First-principles data

With PET-OMat-S (machine-learned potential), we obtain for HfZr2Pt3Ni3Zn3 [Imm2] (remark: doubtful: the cell and its end members may not have kept one structure) an energy of mixing from HfPtNiZn and ZrPtNiZn in the F-43m structure of 0.117 meV/atom.